Computed values

- SrCa3Mg4Si8O24 (P2): HSE06 calculated bandgap 6.96 eV
- BaCa2Si3O9 (P-1): r²SCAN+rVV10 density ρ 3.76 g/cc, energy above the convex hull of competing phases -18 meV per atom, energy of cohesion 6.44 eV atom⁻¹; vs experiment: density 3.73 g/cm³ (walstromite, synthetic, X-ray cell)
- Gd₃Ni₈Sn₄ (P6₃mc, no. 186), (101̄0) slab: r2SCAN WF 2.99 eV
- ordered In₀.₂Al₀.₈Sb (I4̄, no. 82): HSE06 calculated bandgap 1.74 eV
- CaBeO2 (P3121): r2SCAN density ρ 3.21 g/cc, energy above the convex hull of competing phases 33 meV per atom, energy of cohesion 5.96 eV atom⁻¹
- TbMn2Ge2 (I4/mmm), (001) surface: r2SCAN WF 3.12 eV
- Sc₄TiNi₅ (P4/mmm, no. 123): r2SCAN magnetic moment 0.00 Bohr magnetons per atom
- Mn₆Fe₇ (I4/mmm, no. 139): r2SCAN density ρ 7.27 g/cc, energy above the convex hull of competing phases 27 meV per atom, energy of cohesion 3.98 eV atom⁻¹
- NbNiAl (Imma, no. 74), (211) slab: r2SCAN WF 4.31 eV
- MgNi₃Si₂ (P6₃/mmc, no. 194): PBEsol density ρ 5.84 g/cc, energy above the convex hull of competing phases 23 meV per atom, density of states at the Fermi level 0.41 per eV per atom
- C15 PrOs₂: PBEsol K_0 211 GPa
- Sr₃N₂ (Ia3̄, no. 206): r2SCAN density ρ 4.20 g/cc, energy above the convex hull of competing phases 20 meV per atom, energy of cohesion 3.65 eV atom⁻¹
- Ti2Rh6B (Fm-3m): r2SCAN E_f -0.73 eV atom⁻¹
- ordered InSb₀.₇₅P₀.₂₅ (Pmm2, no. 25): HSE06 E_f -0.23 eV atom⁻¹
- ErCoIn₅ (P4/mmm, no. 123): r²SCAN with the coupling to phonons γ (r2SCAN) 6.11 mJ/(mol K²)
- MnO (I4̄m2, no. 119): r²SCAN+rVV10 largest atomic magnetic moment 3.84 μ_B, magnetization 0.00 T, FM stabilisation energy against the most favourable competing order -293 meV per magnetic atom; vs experiment: MnO (Fm-3m): ordered moment 5 μB (for Mn, neutron diffraction)